Simulation summary

Mn3Fe3Si2 in R3m, silicon-site aluminum (AlSi) (next to 6 Fe and 2 Mn), 1 in 8 by PBE (remark: doubtful) → N(E) within ~0.4 eV of E_F 0.778 states/eV per atom, spin polarisation of the electronic states near the Fermi level 48.62 %, total magnetic moment per cell 19.21 Bohr magnetons, maximum site-projected spin moment 2.415 Bohr magnetons
MgSc4CdAl2 in R-3m, magnesium-site lithium (LiMg), 1 in 4 by optB88-vdW → N(E) within ~0.4 eV of E_F 0.707 states/eV per atom
C15 NbCr2 in Fd-3m, Mo substituting for Nb, 1 in 8 by LDA (remark: doubtful) → N(E) within ~0.4 eV of E_F 1.103 states/eV per atom
Zr2TiMoSi8 in P2 by PBE → N(E) within ~0.4 eV of E_F 0.332 states/eV per atom
tetragonal Zr2Fe, neutral zirconium self-interstitial (Zr_i), 24-atom cell by r2SCAN+SOC → N(E) within ~0.4 eV of E_F 0.948 states/eV per atom
CoNi3Si8 in Pm-3m by LDA → N(E) within ~0.4 eV of E_F 0.182 states/eV per atom
PbGe7 in P3m1, germanium-site phosphorus (PGe) (site 1 of 7), 1 in 28 by PBEsol → N(E) within ~0.4 eV of E_F 0.206 states/eV per atom
LaAuGe in P63mc by PBE+D3(BJ) → N(E) within ~0.4 eV of E_F 0.235 states/eV per atom
Ag4In7Bi in Amm2 by r2SCAN (remark: doubtful) → N(E) within ~0.4 eV of E_F 0.352 states/eV per atom
Cu2NF in P-4m2, neutral vacant copper site (VCu), 32-atom cell by PBEsol → N(E) within ~0.4 eV of E_F 0.389 states/eV per atom
HfZr2CN2 in P3m1, nitrogen-site sulfur (SN) (next to 3 Hf and 3 Zr), 12.5% S by r2SCAN → N(E) within ~0.4 eV of E_F 0.257 states/eV per atom
Ag2Mg2CO in R3m, carbon-site phosphorus (PC), under -0.8% of biaxial strain in the (0001) plane (on the ordered crystal's own axes), 1 in 4 by PBE → N(E) within ~0.4 eV of E_F 0.247 states/eV per atom